First-principles data

Formula, Space group, System, Theory, Result, experimental value
Hf₂VIr₃, R3̄m, (202̄5) surface, DFT-r2SCAN, surface energy 2.5 J/m2, -
bcc vanadium metal, -, -, r²SCAN+rVV10, theoretical band gap 0.0 eV, "band gap 0 eV (a metal, no gap)"
SrNi2Ir3, P6/mmm, -, "r²SCAN, from the optical spectrum", plasma energy of the free electrons 4.83 eV, -
α-LiFeO2-type lithium indate, -, -, phonons at Γ and the response to a field (r²SCAN), "static permittivity, as AMSET was given it 21.8; polar phonon's effective energy 63 meV", -